Calculated properties

compound  space group  case  theory  remark  result
reaction Ru(acac)* → Ru(CH3C(O)CC(CH3)O)* + H* on Ru/Si-terminated CsCl-type RuSi(110)  -  acac: acetylacetonate  rev-vdW-DF2  this method missed its lab check; the barrier may be too low, as DFT didn't follow the whole path  activation barrier from the adsorbed reactant 0.99 eV
Si nitride Si-N scission by HCl (Si(NH2)3-N(SiH3)2 cluster, aqueous phase)  -  3 additional explicit water molecules, 1 M preassociated etchant, direct pathway without adduct formation  LC-ωPBE-D3(BJ)/SMD//B3LYP-D4  this method missed its lab check; probably overstates the barrier, as another protonated group would leave first; ωB97M-V's Si-N barriers are far below those from measured etch rates  Gibbs energy barrier at 25 °C (largest rise from the reactants or any minimum reached first, even off the path) 168.4 kJ/mol; log10 of the Eyring rate per bond in s⁻¹ (25 °C, 1 mol/L of preassociated etchant) -16.7
gaseous RuO2I2⁺  -  doublet, rearranged, cation of: diiododioxoruthenium  ωB97X-D3(BJ)  -  Hirshfeld charge on the Ru atom 0.71 e; Hirshfeld charge on each O atom -0.18 e; Hirshfeld charge on each I atom 0.32 e; Hirshfeld spin population on the Ru atom 0.07; Hirshfeld spin population on each O atom 0.04; Hirshfeld spin population on each I atom 0.43
amorphous SiO2 surface bearing 4.1 OH groups per nm²  -  reaction [C2H3O2]* + WCl5 → Cl* + [C2H3O2]WCl4 at a full inhibitor layer of acetic acid (bound by AcOH + OH* → C2H3O2* + H2O; 3.4 per nm²), cell footprint 1.45 nm²  optB88-vdW//r²SCAN+rVV10  not checked against measurements; an unconfirmed saddle; one patch of a glass that a learned potential made; the slab has a lower form  transition-state energy (relative to the separated reactants) 0.32 eV; activation barrier (from the adsorbed state) 1.65 eV
SiBCN (amorphous, 8 at% H, model formula Si28B24N54C8H10)  -  one triplet O2 molecule, bottleneck geometry for a single cell: centre to nearest atom of the empty glass 0.59 Å, shortest guest–glass separation O···Si 1.92 Å  r²SCAN on r²SCAN+rVV10 geometries  not checked against measurements; the glass is a bond-switching model; bonds of the glass change; the search can miss sites where the gas takes an electron or reacts; for the intact gas, which may also react with the glass; the gas reacts beyond the saddle; counted from a lower form of the glass; the gas is partly an ion, which semilocal DFT favours; some of the gas's spin passes to the glass; another electronic state may be lower  barrier to permeation (highest point of the easiest path through the glass, relative to the free gas) 2.38 eV; barrier to diffusion (highest point of the easiest path through the glass, relative to the lowest site) 2.39 eV
gas-phase reaction Al(CH2CHCH2)Cl2 → AlHCl2 + CH2CCH2  -  -  CCSD(T)//PBE0-D3(BJ)  the same calculation in ωB97M-V missed its lab check on main-group barriers; a bond opens before this saddle, over an unknown barrier  activation enthalpy at 298 K (one step) 194.2 kJ/mol
(0001) GaN capped with Al2SiO5  -  mean line of the regular Si atoms inside the amorphous Al2SiO5 in a stack  PBEsol on HSE06 geometries  one small model of the interface; the frozen core made Si's shifts 12% too large in test molecules  standard deviation over atoms of the initial-state Si 2p shift 0.24 eV
tetragonal MoSi2  I4/mmm  unsupported (110) film with a thickness of 0.91 nm, made, 4 atomic layers thick, [1-10] transport direction, T = 300 K  RPBE on rescaled r²SCAN geometries  not checked against measurements  ballistic conductance per width 5.70 G₀/nm; ballistic conductance per cross-sectional area 0.483 ×10¹⁵ S/m²; ratio to the bulk's ballistic conductance per area 4.17; ratio to the bulk's conductivity (at the same constant relaxation time) 3.37
amorphous In-Zn oxide (In:Zn = 1:5)  -  O atom (bonded to 1 In and 3 Zn; 3.55 Å from the defect) at an O vacancy (charge +2; the missing O was bonded to 4 Zn; nearest metals Zn at 1.9 Å, Zn at 2.0 Å, Zn at 2.1 Å, Zn at 2.5 Å and Zn at 2.9 Å)  r2SCAN  not checked against measurements; a learned potential made the glass; without the cell's charged background, about 0.2 eV higher per unit of positive charge; with the core hole its sign may differ  initial-state O 1s binding-energy shift (relative to its element's mean in the defect-free film) 0.28 eV; initial-state O 1s binding-energy shift (relative to the same atom without the defect) -0.35 eV
o-HfO2  Pca2_1  complex formed by silicon on the hafnium site and an oxygen monovacancy (SiHf–VO), energetically preferred configuration in each charge state  HSE06  the supercell may bias an open shell's anisotropy; its two charges lie on unlike sites or axes; not checked against measurements  transition level above the valence band top at a hydrostatic volume change of -1.5% (+2/+1) 3.940 eV; transition level above the valence band top at -2% biaxial strain in the (001) plane (+2/+1) 4.000 eV; transition level above the valence band top at -1% strain under uniaxial stress along [100] (+2/+1) 4.093 eV; transition level above the valence band top at +1% strain under uniaxial stress along [100] (+2/+1) 4.096 eV
porous organosilica glass (SiCOH) with Me/Si = 2/3 (simulation cell: Si27C18O45H54)  -  one He atom, bottleneck geometry for a single cell: centre to nearest atom of the empty glass 2.62 Å, shortest guest–glass separation He···H 2.72 Å  r²SCAN+rVV10  the glass is a bond-switching model  length of the hop over the barrier 2.8 Å; largest net move of an atom of the glass in the hop over the barrier 0.1 Å; barrier of that single hop from its shallower side (at coarser settings) 0.01 eV; barrier of that single hop from its deeper side (at coarser settings) 0.01 eV
H + BBr3 → HBr + BBr2 (abstraction, gas phase)  -  -  transition-state theory with Eckart tunneling on CCSD(T)//ωB97X-D3(BJ)  this method's rates of abstraction were about tenfold off measurements; its basis overbinds saddles with such heavy atoms, so the barrier is probably too low  log10 of the rate constant in cm³ molecule⁻¹ s⁻¹ (100 °C, high-pressure limit) -20.8; log10 of the rate constant in cm³ molecule⁻¹ s⁻¹ (200 °C, high-pressure limit) -18.6; log10 of the rate constant in cm³ molecule⁻¹ s⁻¹ (300 °C, high-pressure limit) -17.1; log10 of the rate constant in cm³ molecule⁻¹ s⁻¹ (400 °C, high-pressure limit) -16.0
Si0.5Ge0.5(100)-(2×1), with one H on each dimer atom  -  band of the bend of SiH bonded to two Ge and Si (2 modes per cell) at the reacting site after the step Si-H* + Hf(NMe2)4 → Si-Hf(NMe2)3* + HNMe2, 1.2 nm² cell  rev-vdW-DF2  one random arrangement of the alloy; the product may have lower forms  harmonic wavenumber (intensity-weighted mean) 599 cm-1
gaseous TaF5(OH2)  -  name: aquapentafluorotantalum  binary-encounter-Bethe (BEB) theory on Hartree-Fock orbitals with an ωB97M-V threshold  not checked against measurements; its ionization threshold is unsure; Hartree-Fock's electronic state may differ from DFT's  electron-impact ionization rate coefficient (Maxwellian electrons, kT = 2 eV) 1.5e-17 m³/s; electron-impact ionization rate coefficient (Maxwellian electrons, kT = 3 eV) 2.9e-16 m³/s; electron-impact ionization rate coefficient (Maxwellian electrons, kT = 5 eV) 3.9e-15 m³/s; electron-impact ionization rate coefficient (Maxwellian electrons, kT = 10 eV) 3.6e-14 m³/s
free-standing (001) slab of polar orthorhombic (Pca21) Hf0.5Zr0.5O2 with 6 cation layers  -  polar axis c, Hf and Zr in alternate planes, 1×2 cell, with 2 × (OH⁻ added on the positive face and H⁺ added on the negative face), doped with 2 Gd for Hf and 1 O vacancy per 53 Å² cell, dopants in the outermost cation layer at the polarization's positive face  r²SCAN+rVV10  not checked against measurements; includes a lasting rearrangement of the host  mean effective coordination number of Gd 6.0; mean bond length of Gd 2.326 Å; mean Bader charge of Gd 2.14 e; shortest distance from Gd to Gd 3.67 Å; shortest distance from Gd to O vacancy 1.89 Å; mean change in the bond vectors far from the dopants 0.01 Å
single Mo adatom on the Cu_0.75Ag_0.25 top layer of Cu(100)  -  -  transition-state theory on r²SCAN+rVV10  not checked against measurements; the search for paths was incomplete; the adatom is metastable, as it's lower once it enters or rearranges the surface; a saddle lies slightly off the traced path; the added element's arrangement is assumed  rate per path of hopping in the easiest direction (25 °C) 580000 s⁻¹; rate per path of hopping in the easiest direction (100 °C) 1.3e+07 s⁻¹; rate per path of hopping in the easiest direction (250 °C) 4.8e+08 s⁻¹; rate per path of hopping in the easiest direction (400 °C) 3.5e+09 s⁻¹